Compound  Space group  Method  Result
Hg₂TeF₅  Fmm2  r2SCAN, for the best-conducting or the mean polarisation  ħω at interband Im ε = 1 (best-conducting or mean polarization) 5.07 eV; lowest plasmon excitation energy (polarization-averaged or polarized along the best-conducting direction) 3.20 eV
Al₃Se₄  R3̄m  r2SCAN+rVV10, for the best-conducting or the mean polarisation  ħω at interband Im ε = 1 (best-conducting or mean polarization) 0.94 eV; lowest plasmon excitation energy (polarization-averaged or polarized along the best-conducting direction) 1.56 eV
Na2Sb5O12  R3  r2SCAN, for the best-conducting or the mean polarisation  ħω at interband Im ε = 1 (best-conducting or mean polarization) 1.48 eV; lowest plasmon excitation energy (polarization-averaged or polarized along the best-conducting direction) 0.32 eV
BiIn₃Rb₃Sb₂  P4/nmm  r2SCAN+rVV10, for the best-conducting or the mean polarisation  ħω at interband Im ε = 1 (best-conducting or mean polarization) 0.40 eV